Formula & Symmetry & Functional & Result \\
\hline
Sm₃FeGaS₇ & P6₃ & r²SCAN & average Bader volume per Sm atom 17.6 Å^3; average Bader volume per Fe atom 10.7 Å^3; average Bader volume per Ga atom 11.6 Å^3; average Bader volume per S atom 25.9 Å^3 \\
Mg₅RhAg₄ & P4/mmm & r²SCAN & average Bader volume per Mg atom 6.0 Å^3; average Bader volume per Rh atom 27.8 Å^3; average Bader volume per Ag atom 28.8 Å^3 \\